Computed values

PBE0-D3(BJ)//ωB97X-D3(BJ) predicts that the product complex of the gas-phase abstraction Rh(EtCp)(CO)2 + O → Rh(cyclo[C(CH2CH2)CHCHCHCH])(CO)2 + OH (triplet electronic state) (remark: not checked against measurements) has a H_rel (298 K, separated reactants as zero) of -79.0 kJ/mol.
r2SCAN molecular dynamics predicts that the recoil ejection of HfCl from the surface of rearranged form of bare monoclinic HfO2(001), then modified (added HCl: 2.8 per nm²) (HfCl given 17.85 eV along the outward surface normal as one unit, bound by 5 Hf-O bonds, Hf 2.05 Å beneath the top atom, 1.06 nm² cell, T = 0 K, one MD run, leaving fragment counted as the kicked atoms and any ligands that stayed on them, without those that detached) has a normal kinetic energy of the departing fragment at 13.3 fs of 16.31 eV, a normal kinetic energy of the departing fragment at 26.8 fs of 14.26 eV, a normal kinetic energy of the departing fragment at 41.8 fs of 12.17 eV, a normal kinetic energy of the departing fragment at 56.8 fs of 10.04 eV, a normal kinetic energy of the departing fragment at 74.8 fs of 7.48 eV and a normal kinetic energy of the departing fragment at 95.8 fs of 4.90 eV.
PBEsol on rescaled r2SCAN geometries gives a single N atom inserted into amorphous TiN (mean over sampled cells, zero-point vibrations neglected) (remark: not checked against measurements; exchange with the host's own atoms wasn't searched, and may be easier; for H in metallic glasses such barriers are mostly above the measured ones; a learned potential made the glass) an activation energy for permeation per atom relative to N2 gas of 1.06 eV.
ωB97M-V//r2SCAN+rVV10 gives the ligand transfer Cl* + Zn(C2H5)2 → C2H5* + ZnCl(C2H5), which hands C2H5 to a top Mg atom (originally bonded to 5 Cl) on (10-14) MgCl2 (1.56 nm² supercell) (remark: r2SCAN+rVV10 missed its lab check on barriers; a lower path may exist; the saddle may be that of another motion) an activation energy from the adsorbed state of 1.64 eV, a saddle-point energy relative to the separated reactants of 0.90 eV and a reverse reaction barrier with the products still adsorbed of 0.42 eV.
BEEF-vdW on rev-vdW-DF2 geometries gives an ordered monolayer of the thiol C12H10S (R-SH → RS* + ½ H2, R = biphenyl-4-yl) on pristine (111) facet of Rh (grafting density 4.02 molecules/nm², 2 per simulation cell) (remark: not checked against measurements) an energy of reaction per attached molecule starting from the unfunctionalised substrate and the gas (negative if downhill) of -1.89 eV and a work function of the unfunctionalized surface of 5.36 eV.
HSE06 on r2SCAN geometries predicts that an O atom (bonded to 2 In and 2 Zn; 2.82 Å from the defect) at an O vacancy holding two H (charge +2; as one H on metal and a hydroxyl; the missing O was bonded to 4 In; nearest metals In at 2.2 Å, In at 2.2 Å, In at 2.5 Å, Zn at 3.0 Å and In at 3.1 Å) in amorphous In-Ga-Zn-O (In:Ga:Zn = 2:1:3) (remark: such values missed their lab check; a learned potential made the glass; includes a lasting rearrangement of the glass) has a C_Q(¹⁷O) of 2.80 MHz.
DFT (r2SCAN) predicts that a Zn atom (neighbours O at 1.94, 1.96 and 1.98 Å; nearest metal Zn at 2.64 Å; 1.86 Å from the defect) with the most spin in its sphere at an O vacancy with one H 2.1 Å away (charge 0; as H on metal; the missing O was bonded to 1 In, 1 Ga and 2 Zn; the metals nearest to the vacant site are Zn at 1.6 Å, Zn at 1.9 Å, In at 2.2 Å, Ga at 3.0 Å and Ga at 3.5 Å) in amorphous In-Ga-Zn oxide (In:Ga:Zn = 1:1:2) (remark: not checked against measurements; a learned potential made the glass; it may ionize in a larger cell; the isotropic part lacks core polarization; this form is never the stable one in HSE06) has an isotropic value of the ⁶⁷Zn hyperfine A tensor of 249 MHz, a ⁶⁷Zn HFC tensor principal value of least magnitude of 238 MHz, an intermediate-magnitude principal value of the ⁶⁷Zn hyperfine tensor of 240 MHz and a ⁶⁷Zn hyperfine principal value (largest in magnitude) of 269 MHz.
hybrid DFT (HSE06) predicts that the B–Hf complex (B_Si–Hf_Si) in β-silicon nitride [P6_3/m] (charge 0, spin 1/2, about Cs symmetry, nucleus: N with 1 B at 1.56 Å and 2 Si at 1.73 to 1.74 Å, 2.5 Å from the atom with the most spin, mean of 2 alike) has a p-orbital spin population in the atom's PAW sphere of 0.034 electrons.
DFT (r2SCAN) predicts that C on Si's site near the interface of nitrided SiO2 on the polar faces of 4H-SiC (1.1 Å into the 4H-SiC from interface 2, the C face, (000-1), of 4H-SiC against nitrided SiO2, at a site bonded to 2 C + 2 N) (remark: one site in one model; shallow levels aren't counted; includes a wider rearrangement of the stack; its rebonding leaves an atom further out short of a bond) has a stable charge state at the VBM of 4H-SiC of 2 e and a thermodynamically stable charge state with the Fermi level at the 4H-SiC CBM of -2 e.
r2SCAN+rVV10 gives a lone Cr adatom at a step of W(110) whose edge runs along a close-packed row (remark: this method missed its lab check on barriers; functionals disagree on its spin; the slab's magnetism may be an artefact) an activation energy for adatom hopping on the upper terrace of 0.408 eV, a step-edge diffusion barrier (hopping along the step's foot) of 0.369 eV, an interlayer hopping barrier Ea, upper step edge → lower terrace of 0.813 eV and an EES (hopping), descent saddle relative to terrace saddle of 0.599 eV.
harmonic transition-state theory on optB88-vdW//rev-vdW-DF2 gives H2* + F* → HF* + H* on Ru(0001) (11.8 F/nm² precoverage) (supercell area of 1.02 nm²) (remark: the same calculation in rev-vdW-DF2 missed its lab check on clean surfaces' barriers; an adsorbed state may be short-lived) a log10 kb (s⁻¹ per site, unit coverages) at 300 °C of -2.1.
hybrid DFT (HSE06) predicts that Cu replacing Al in aluminum antimonide has a Cu–Sb nearest-neighbour bond length for charge -1 of 2.54 Å, an off-centre displacement of the Cu atom at charge -1 of 0.01 Å, a Cu–Sb nearest-neighbour bond length for charge -2 of 2.54 Å and an off-centre displacement of the Cu atom at charge -2 of 0.03 Å.